Computed values

## amorphous In-Ga-Zn oxide (In:Ga:Zn = 1:1:2), Zn atom (bonded to 3 O; to 4 O without the defect; 3.72 Å from the defect) at an O vacancy holding one H (charge -1; as H on metal; the missing O was bonded to 3 In and 1 Zn; nearest metals Zn at 1.9 Å, In at 2.2 Å, In at 2.6 Å, In at 3.1 Å and Zn at 3.7 Å)
LAK on r²SCAN geometries results
remark: such values missed their lab check; a learned potential made the glass; metals trap two of the electrons, and in HSE06 such forms are almost never as stable as charge +1; includes a lasting rearrangement of the glass
⁶⁷Zn quadrupolar coupling constant C_Q: 42.7 MHz

## low-density a-InGaZnO4 model with ρ = 5.53 g·cm⁻³, Zn atom (bonded to 4 O at 1.87 to 2.15 Å), sample 7, generated by quenching, no defect introduced
HSE06 on r²SCAN geometries results
remark: such values missed their lab check; a learned potential made the glass
⁶⁷Zn quadrupolar coupling constant C_Q: -33.2 MHz